Simulation summary

## La2AgSi in Pmmm
HSE06 results
transverse sound velocity vt of the polycrystalline aggregate: 1.806 km s⁻¹
elastic Debye temperature θD: 202.1 K

## K2CaI2Br2 in Cm, #8
PBEsol results
transverse sound velocity vt of the polycrystalline aggregate: 1.499 km s⁻¹
elastic Debye temperature θD: 149.9 K

## Ti3Zn2CuGa6 in C2/m, #12
PET-OMat-S (machine-learned potential) results
transverse sound velocity vt of the polycrystalline aggregate: 2.957 km s⁻¹
elastic Debye temperature θD: 395.5 K

## Li2ScRhO4 in P2/m, #10
PBEsol results
transverse sound velocity vt of the polycrystalline aggregate: 3.592 km s⁻¹
elastic Debye temperature θD: 563.4 K